Simulation summary

We ran r2SCAN on Sr8Sc4Ga4O19 (space group Cm) and found that its B$_{0}$ is 112 GPa.